Computed values

Task: estimate the DFT-PBEsol result for a two-dimensional crystal of Al₆TeSe₅.
Answer: ΔE_mix vs. isostructural 2D AlTe and 2D AlSe 5.216 meV atom⁻¹